Calculated properties

- K₃Li₃MgBr₈ (R3̄m): r²SCAN+rVV10 nearest neighbours (Mg–Br) 2.71 Å, nearest neighbours (Li–Br) 2.77 Å, nearest neighbours (K–Br) 3.20 Å
- BaRh₂O₆ (P3̄1m): r2SCAN meta-GGA volume 15 Å³ per atom
- SrIn₄Se₇ (Pmn2₁): r²SCAN+rVV10 mean electron effective mass 0.21 electron masses
- Pd2PtB (Imm2): r2SCAN meta-GGA computed band gap 0.0 eV
- Sr₂Pt₄GeSi₃ (P4̄m2): r2SCAN meta-GGA volume 19 Å³ per atom
- NbMo₂Si₆ (C222): r2SCAN meta-GGA nearest neighbours (Si–Si) 2.53 Å, nearest neighbours (Mo–Si) 2.55 Å, nearest neighbours (Nb–Si) 2.59 Å
- Na₄CuAgAs₂ (C2/m): r2SCAN meta-GGA shear modulus 19.9 GPa, Young's modulus 49.9 GPa, Poisson ratio 0.25, density 3.96 g/cm³, hydrostatic bulk modulus 32.9 GPa, universal anisotropy index 1.3
- LiNiUS₃ (P2₁/m): r2SCAN meta-GGA computed band gap 0.0 eV
- Ag₂Zn₄Al₃ (C2/m): r2SCAN meta-GGA elastic constant (C11) 158 GPa, elastic constant (C12) 64.3 GPa, elastic constant (C13) 72.5 GPa, elastic constant (C22) 122 GPa, elastic constant (C23) 65.9 GPa, elastic constant (C33) 132 GPa
- Li₂MgFeF₆ (P1): r²SCAN+U nearest neighbours (Li–F) 1.89 Å, nearest neighbours (Mg–F) 1.96 Å, nearest neighbours (Fe–F) 1.99 Å
- Nb3Si2 (P4/mbm): r2SCAN meta-GGA reflectance (450 nm) 47 %, reflectance (550 nm) 51 %, reflectance (633 nm) 55 %, reflectance (650 nm) 55 %
- RbMnPuS₃ (Cmcm): r²SCAN+rVV10 shifted to the HSE06 gap computed onset above band gap 0.65 eV, onset of direct absorption at 10 per μm 2.74 eV, direct absorption at 589 nm 0.00 per μm, efficiency of an ideal solar cell 0.5 μm thick by direct absorption 10.3 %